Computed values

With r2SCAN, we obtain for KNa2CuH4 [I-4] a mh (∥ ab) of 4.8 m_e and an effective hole mass along the crystallographic c axis of 0.61 m_e.
Calculations on lanthanum orthotellurate [P21/c] with r2SCAN yield a m*h,b of 2.7 m_e, a hole effective mass at 22° from the normal to the bc plane of 8.1 m_e and an effective hole mass mh parallel to [10−1] of 40 m_e.
Calculations on RbCeCuSe3 [Cmcm] with r2SCAN+rVV10 yield an effective hole mass parallel to a of 0.85 m_e, an effective hole mass along the crystallographic c axis of 3.3 m_e and a m*h,b of 6.8 m_e.
Calculations on CsSnSbF6 [P3] with r2SCAN yield a mh (∥ ab) of 4.3 m_e and an effective hole mass along the crystallographic c axis of 2.4 m_e.
Calculations on Cu2MgSiSe4 [I-42m] with r2SCAN yield a mh (∥ ab) of 0.87 m_e and an effective hole mass along the crystallographic c axis of 1.0 m_e.
Calculations on C11H8Br3O7Re [P-1] with r2SCAN+rVV10 yield an effective mass of holes at an angle of 15° to [110] of 2.4 m_e, a hole effective mass at 17 degrees from the direction perpendicular to the ab plane of 6.1 m_e and an effective mass of holes at an angle of 19° to [1−1−1] of 16 m_e.
Calculations on Rb2TcBr5Cl [I4mm] with r2SCAN+rVV10 yield a mh (∥ ab) of 1.5 m_e and an effective hole mass along the crystallographic c axis of 3.5 m_e.
With r2SCAN+rVV10, we obtain for K3Mg2Br7 [Cmmm] an effective hole mass parallel to a of 1.3 m_e, a m*h,b of 1.4 m_e and an effective hole mass along the crystallographic c axis of 27 m_e.
With r2SCAN, we obtain for K2PbSc2O6 [C2/m] a hole effective mass mh* at 6° from [100] of 3.3 m_e, a m*h,b of 4.1 m_e and a hole effective mass at 6 degrees from the direction perpendicular to the ab plane of 12 m_e.
With r2SCAN, we obtain for FrIn(SeO4)2 [P-3] a mh (∥ ab) of 7.0 m_e and an effective hole mass along the crystallographic c axis of 2.9 m_e.
Calculations on KLaSi(CN2)4 [P21212] with r2SCAN yield a m*h,b of 2.7 m_e, an effective hole mass parallel to a of 3.1 m_e and an effective hole mass along the crystallographic c axis of 22 m_e.
With r2SCAN+rVV10, we obtain for LiAg2Br2Cl [Cmc21] an effective hole mass parallel to a of 1.6 m_e, a m*h,b of 1.6 m_e and an effective hole mass along the crystallographic c axis of 3.6 m_e.